| compound | system | theory | remark | result |
|---|---|---|---|---|
| OH-terminated a-SiO₂, 4.1 OH/nm² | etch step (*O)2SiF(OH) + HF(g) → (*O)2SiF2 + H2O(g) (HF replacing OH), at a site where one Si atom starts bonded to F at 1.59, O at 1.59, O at 1.61, O at 1.63 Å, 1.45 nm² cell | RPBE//r²SCAN+rVV10 | r2SCAN+rVV10 missed its lab check on barriers; one patch of a glass that a learned potential made; one site of one small amorphous model; the reference surface relaxed to a lower form; the surface is metastable, as it has a lower form | activation barrier (from the adsorbed state) 1.00 eV; transition-state energy (relative to the separated reactants) 0.81 eV; reverse barrier (from an intermediate) 0.85 eV |
| amorphous In-Ga-Zn oxide (In:Ga:Zn = 2:2:1) | Ga atom (bonded to 4 O; 2.48 Å from the defect) at interstitial H (charge +1; as a hydroxyl; nearest metals Ga at 2.3 Å, Ga at 2.5 Å, Zn at 2.6 Å, In at 2.7 Å and Zn at 3.2 Å) | LAK on r²SCAN geometries | such values missed their lab check; a learned potential made the glass | quadrupole coupling C_Q of ⁷¹Ga -20.1 MHz |